First-principles data

| Crystal | Symmetry | Case | Method | Remark | Result |
|---|---|---|---|---|---|
| Si2H6 adsorbed on the Si-terminated NbSi2(10-12) surface precovered with 13.7 Si atoms/nm² | - | 1.53 nm² cell | optB88-vdW//rev-vdW-DF2 | the same calculation in rev-vdW-DF2 missed its lab check on clean surfaces; an adsorbed state may be short-lived; it may split as it lands; the layer has a lower arrangement that the search missed; it binds differently on the clean surface | adsorption energy relative to that on the clean surface (positive = destabilized) 0.28 eV |
| Sb substituting for Si at the coincidence interface of tetragonal MoSi2(110) with bcc Ta(110) | - | substituting on the most open Si site, one solute atom per 1.06 nm², matched at 3:7 surface cells, rotated by 24.7°, Ta strained by 1.4% and -3.1% | r²SCAN | not checked against measurements; an idealized interface, with no sites tried inside the Ta | solute segregation energy, referenced to a substitutional site in bulk MoSi2 (negative values favour segregation) -0.41 eV |
| amorphous In-Zn oxide (In:Zn = 5:1) | - | Zn atom (bonded to 4 O; 2.34 Å from the defect) at interstitial H (charge +1; as a hydroxyl; nearest metals Zn at 2.3 Å, Zn at 2.3 Å, In at 2.5 Å, In at 2.6 Å and In at 2.7 Å) | r²SCAN | not checked against measurements; a learned potential made the glass; without the cell's charged background, about 0.2 eV higher per unit of positive charge; with the core hole its sign may differ | initial-state Zn 1s binding energy relative to the average for zinc in the defect-free film -0.06 eV; initial-state chemical shift of the Zn 1s XPS binding energy from the same atom's defect-free value 0.22 eV |
| one Se atom on free-standing graphene with a trivacancy | - | at the transition state for passing through | rev-vdW-DF2 on r2SCAN+rVV10 geometries | bonds of the sheet break open | total magnetization 1.94 μ_B |
| interstitial H near the interface of SiO2 on relaxed Si0.5Ge0.5(001) | - | 1.0 Å into the amorphous SiO2 from interface 2, bonded to 1 Ge + 1 Si at charge +1, bonded to 1 Si at charge -1 | HSE | one site in one model | net spin moment of the cell at charge 0 1 μ_B; distance from the H atom to its nearest bonded neighbor, Si, in the 0 charge state 1.458 Å; IAO charge on the hydrogen atom (q = 0) -0.16 e; largest Hirshfeld-projected spin on any one atom, an Ge atom, charge state 0 0.38 μ_B |
| CH3CH2I* → CH2CH2I* + H* on Ru(0001) precovered with 1.3 dmbd nm⁻² | - | 1.59 nm² cell, dmbd: 2,3-dimethylbutadiene | rev-vdW-DF2 | this method missed its lab check on clean surfaces' barriers; a reactant or product has no intact minimum; the clean surface's cell may differ in width; the clean surface's value is doubtful; further bonds break past the saddle | ΔETS relative to the clean surface (gas-phase reference for both) 0.18 eV |
| zinc-blende CdTe | F-43m | Ru on Cd's site, net spin 0 μB at charge +2 and 1 μB at charge +1 | HSE | - | mass-weighted lattice relaxation ΔQ between the +2 and +1 charge states 5.55 amu^½ Å; maximum atomic displacement between charge states +2 and +1 0.20 Å |
| amorphous oxide of In and Zn in the atomic ratio 1:3 | - | In atom (bonded to 5 O; 2.98 Å from the defect) at an O vacancy holding two H (charge +2; as one H on metal and a hydroxyl; the missing O was bonded to 1 In and 3 Zn; nearest metals In at 1.9 Å, Zn at 2.2 Å, Zn at 2.2 Å, Zn at 2.3 Å and In at 3.3 Å) | r²SCAN | not checked against measurements; a learned potential made the glass; without the cell's charged background, about 0.2 eV higher per unit of positive charge; with the core hole its sign may differ | initial-state In 1s binding energy relative to the average for indium in the defect-free film 0.43 eV; initial-state chemical shift of the In 1s XPS binding energy from the same atom's defect-free value 0.02 eV |
| Mo/Si-terminated tetragonal MoSi2(110) with one Si atom 4.5 Å below the surface replaced by S | - | - | r2SCAN+rVV10 on rescaled rev-vdW-DF2 geometries | the same calculation in rev-vdW-DF2 missed its lab check on pure metals | substitution energy of S for Si (S referenced to gas-phase H2S minus H2, Si to solid Si) 1.35 eV |
| oxidative attack of H2O2 on the Cd–Te bond of the Cd(OH)(H2O)2–TeH cluster model of CdTe in water | - | 3 further explicit waters, etchant at 1 mol/L, an alternative to the lowest path found, multistep oxidation | ωB97M-V/SMD//B3LYP-D4 | this method missed its lab check; probably too high, as this functional overestimates saddles with a long O-O bond; the metal has fewer neighbors than in many solids, so may react far more easily than its film; the metal may hold too few waters; ωB97M-V's barriers on metals are below measured ones | largest free energy barrier at 25 °C measured from the reactants or any preceding minimum 103.9 kJ mol⁻¹ |
| TiSi | Pnma | P trapped at a vacancy of Ti, P next to 2 Si and 6 Ti, one Si atom moved from its own site to a site of Ti | RPBE on rescaled r2SCAN geometries | not checked against measurements | binding energy of interstitial phosphorus to the vacancy excluding ZPE (positive for attraction) 2.62 eV; zero-point-corrected vacancy binding energy E_bind of interstitial P (ZPE from r2SCAN, positive when binding is favorable) 2.63 eV |
| reaction 2 Ni(CH2CHCH2)Cp(g) + 17/2 [AlH(CH3)2]2(g) → Ni2Al3(s) + 2 Al(CH2CHCH2)(CH3)2(g) + 2 AlCp(g) + 10 Al(CH3)3(g) + 17/2 H2(g) | - | - | r2SCAN+rVV10//rev-vdW-DF2 | this method missed its lab check, putting depositions too far uphill | electronic energy change of the reaction, ΔE 3.95 eV; ΔG at 200 °C with each gas at 1 bar -4.78 eV; ΔG at 300 °C with each gas at 1 bar -6.45 eV; ΔG at 400 °C with each gas at 1 bar -8.12 eV |
| amorphous oxide with a metal composition of In:Ga:Zn = 3:1:1 | - | O atom (neighbours In at 2.04 Å (which has 5 O), In at 2.08 Å (5 O), In at 2.11 Å (5 O); 2.85 Å from the defect) at an O vacancy with one H 3.6 Å away (charge -1; as H on metal; the missing O was bonded to 2 In and 1 Zn; the metals nearest to the vacant site are In at 1.6 Å, In at 2.1 Å, In at 2.2 Å, Zn at 2.6 Å and Zn at 3.1 Å) | LAK on r2SCAN geometries | such values missed their lab check; a learned potential made the glass; it may ionize in a larger cell; metals trap two of the electrons, and in HSE06 such forms are almost never as stable as charge +1 | electric quadrupole coupling constant C_Q of the O-17 nucleus 4.50 MHz; electric field gradient asymmetry parameter 0.61 |
| amorphous oxide of In and Ga in the atomic ratio 3:1 | - | O atom (bonded to 2 In and 2 Ga; 2.99 Å from the defect) at an O vacancy holding two H (charge 0; as two H on metals; the missing O was bonded to 2 In and 2 Ga; nearest metals Ga at 1.8 Å, In at 2.3 Å, Ga at 2.5 Å, In at 2.6 Å and Ga at 3.5 Å) | r²SCAN | not checked against measurements; a learned potential made the glass; with the core hole its sign may differ | initial-state O 1s binding energy relative to the average for oxygen in the defect-free film 0.27 eV; initial-state chemical shift of the O 1s XPS binding energy from the same atom's defect-free value 0.02 eV |
| cubic La2O3 | Ia-3 | Pd on La's site, on the 8a site with 6 O neighbours at a mean 2.45 Å, in the growth that favours it most, with chemical potentials relative to the elements of -0.51 eV for Pd and -7.53 eV for La | r2SCAN with HSE06 band edges | not checked against measurements | defect formation energy of the +2 charge state for EF at the valence band edge -0.12 eV; defect formation energy of the +1 charge state for EF at the valence band edge 0.50 eV; defect formation energy of the 0 charge state for EF at the valence band edge 2.64 eV; defect formation energy of the -1 charge state for EF at the valence band edge 4.81 eV; defect formation energy of the -2 charge state for EF at the valence band edge 7.69 eV; defect formation energy of the -3 charge state for EF at the valence band edge 10.67 eV |
| α-cristobalite SiO2(101) with 4.9 single silanols per nm² | - | band of the antisymmetric deformation of CH3 bonded to Si (6 modes per cell) at the reacting site before the step O-SiMe3* + SiCl4 → O-SiCl3* + SiMe3Cl (earlier: SiMe3(NMe2) binds at O-H and loses NMe2 as HNMe2), 1.6 nm² cell | r2SCAN+rVV10 | such values missed their lab check in r2SCAN+rVV10 | mean harmonic wavenumber weighted by IR intensity 1455 cm-1; harmonic vibrational frequency upon H-to-D isotopic substitution 1049 cm-1 |
| V_O–F complex near the a-ZrO2/a-Al2O3 interface | - | 0.9 Å into the amorphous Al2O3 from interface 1 | TASK | one site in one model; shallow levels aren't counted | stable charge state q at EF = EV (amorphous ZrO2) 1 e; equilibrium charge state at EF = EC in a-ZrO2 0.00 e |
| amorphous In-Ga-Zn oxide (In:Ga:Zn = 1:2:1) | - | O atom (bonded to 2 In and 2 Zn; 2.66 Å from the defect) at an O vacancy with one H 3.9 Å away (charge -1; as H on metal; the missing O was bonded to 1 In and 2 Ga; the metals nearest to the vacant site are In at 1.4 Å, Ga at 1.7 Å, Zn at 2.2 Å, Ga at 2.8 Å and Zn at 3.6 Å) | LAK on r2SCAN geometries | such values missed their lab check; a learned potential made the glass; metals trap two of the electrons, and in HSE06 such forms are almost never as stable as charge +1; the sign means little, as η is near 1 | electric quadrupole coupling constant C_Q of the O-17 nucleus -2.19 MHz |
| ferroelectric Pca2_1 Hf0.5Zr0.5O2(001) film sandwiched between Mo(110) electrodes under short-circuit conditions | - | 8 cation planes thick, ordered alloy, bcc Mo strained to fit the film, abrupt single-domain model, polarization counted from cubic fluorite, polarized from bottom to top, with one added O atom between cation planes 2 and 3 from the bottom, one per 79 Å², neutral cell | r2SCAN+rVV10 | not checked against measurements | post-relaxation distance from the extra O to its nearest Zr 2.13 Å; distance from the added O to the nearest O (after relaxation) 1.48 Å; post-relaxation distance from the extra O to its nearest Hf 2.11 Å |
| the gas-phase oxidative addition Pt(CH3)2(cod) + HBr → PtH(CH3)2(cod)Br | - | cod: 1,5-cyclooctadiene | ωB97X-D3(BJ) | - | entropy of activation at 298 K and 1 bar (singlet pathway, from separated reactants) -149.2 J/(mol K); zero-point energy correction to the activation enthalpy from separated reactants (singlet pathway) 4.5 kJ mol⁻¹ |
| alpha-alumina | No. 167 | Y–Mg complex (Y_Al–Mg_Al), charge +2, spin 3/2, about C1 symmetry, nucleus: O with 3 Al at 1.87 to 2.02 Å, 4.75 Å from the atom with the most spin | HSE | - | smallest-magnitude principal value of the ¹⁷O hyperfine tensor 20.7 MHz; ¹⁷O A-tensor eigenvalue of intermediate magnitude 20.8 MHz; oxygen-17 hyperfine interaction tensor eigenvalue farthest from zero -86.4 MHz; core correction A1c to the ¹⁷O Fermi-contact hyperfine coupling 30.1 MHz |
| tetragonal (P42/nmc) HfO2 doped with 12.5 at.% Ce (cation basis) | - | clamped to the polar phase's (001) plane at +2% biaxial strain, in its own lowest orientation, one quasi-random Hf28Ce4O64 cell | r2SCAN+rVV10 | this method missed its lab check; the tetragonal cell is distorted, and is tetragonal only on average | total energy relative to the ferroelectric orthorhombic (Pca2_1) film 6.8 meV per formula unit |
| hafnon (hafnium silicate) | - | interstitial vanadium atom, in the lowest form on its migration path | HSE | the supercell may bias an open shell's anisotropy; not checked against measurements | lowest principal value of the force dipole tensor at defect charge q = +2, Fermi level at the top of the valence band (positive when it dilates the crystal) 8.5 eV; middle eigenvalue of the elastic dipole tensor, charge state +2, EF at the valence band maximum (positive for lattice expansion) 11.0 eV; maximum principal elastic dipole, charge +2, EF − E_VBM = 0 (positive for expansion) 21.1 eV |
| zincite (zinc oxide) | - | Sn–Al complex (Sn_Zn–Al_Zn), charge +1, Cs symmetry, local vibrational mode: the highest of 7, mainly a stretch of O-Al | RPBE at r2SCAN's lattice | its lab check passed, but had no case like this; the structure may be metastable in r2SCAN | ν_harm 715 cm-1 |
| gaseous AlCl2(NSi2H6) | - | name: dichloro(disilylamido)aluminium | G0W0@ωB97X-D3(BJ)//ωB97X-D3(BJ) | not checked against measurements | binding energy of occupied level 14, counted from the highest, with levels of like energy grouped 25.2 eV; binding energy of occupied level 15, counted from the highest, with levels of like energy grouped 25.4 eV; binding energy of occupied level 16, counted from the highest, with levels of like energy grouped 26.0 eV |
| wurtzite GaN | P63mc | Zn on Ga's site next to interstitial F, charge -1, spin 1/2, about Cs symmetry, nucleus: F with 1 Zn at 1.96 Å, 1 N at 2.19 Å and 2 Ga at 2.20 Å, part of the defect, 2.19 Å from the atom with the most spin | HSE | - | N↑ − N↓ in the atom's Voronoi cell 0.069 electrons; s-projected spin magnetization within the atom's PAW sphere 0.003 electrons; atomic p spin population ρp (PAW sphere) 0.063 electrons |
| amorphous Ga-Zn oxide (Ga:Zn = 1:1) | - | Zn atom (bonded to 3 O and 1 H; to 4 O without the defect; 1.94 Å from the defect) at an O vacancy holding one H (charge +1; as H on metal; the missing O was bonded to 2 Ga and 1 Zn; nearest metals Ga at 1.8 Å, Zn at 2.1 Å, Ga at 2.8 Å, Zn at 2.9 Å and Ga at 3.2 Å) | LAK on r2SCAN geometries | such values missed their lab check; a learned potential made the glass | ⁶⁷Zn NQCC (C_Q) 36.2 MHz |
| a single Sn adatom on bare TiN(111), ending in Ti | - | - | rev-vdW-DF2 | the same calculation in r2SCAN+rVV10 missed its lab check on metal adatoms; the program warned about an electronic state | adsorption energy referenced to the isolated gas-phase atom (negative if bound) -4.423 eV |
| AlN(10-10) with OH and H coadsorbed one per site on all first-layer Al and N atoms respectively | - | band of the O-H stretch of hydrogen-bonded OH bonded to Al and Hf (one mode per cell) at the reacting site after the step O-H* + HfCl4 → O-HfCl3* + HCl, 0.9 nm² cell | HSE06-D3(BJ) | not checked against measurements; this method's intensities are noisy here, and weak ones by twofold or more; the product may have lower forms | out-of-plane IR intensity per cell 0.0 km/mol |
| gas-phase ligand-exchange TS for ScBr3 + SiCl(CH3)3 → ScBr2Cl + SiBr(CH3)3 | - | singlet path | ωB97X-D3(BJ) | - | Sc···Br separation in the bond undergoing cleavage 2.51 Å; Mayer bond order of the scissile scandium–bromine bond 0.74; Si···Cl separation in the bond undergoing cleavage 2.70 Å; Mayer bond order of the scissile silicon–chlorine bond 0.34; incipient Sc–Cl bond distance 2.36 Å; Mayer bond order of the developing scandium–chlorine bond 0.75 |
| gas-phase protolysis NbH3Cp2 + CH3OH → NbH3(CH3O)Cp + CpH | - | - | PW6B95-D3(BJ)//ωB97X-D3(BJ) | the same calculation in ωB97M-V missed its lab check on activation energies | activation enthalpy ΔH‡ at 298 K for the singlet pathway from isolated reactants 152.8 kJ mol⁻¹ |
| Ru(EtCp)2 adsorbed on chlorinated rutile TiO2(110), with 2.6 terminal Cl and 2.6 bridging Cl per nm² | - | coverage 0.87 per nm², intact | r2SCAN+rVV10 | the gap nearly closes, so it's sensitive to the cell and method | distortion energy of the surface on adsorption 0.11 eV; adsorbate strain energy (distortion/interaction analysis) 0.08 eV; interaction energy of the strained adsorbate and surface in the distortion/interaction analysis -1.29 eV; nonlocal dispersion component of E_ads -0.74 eV |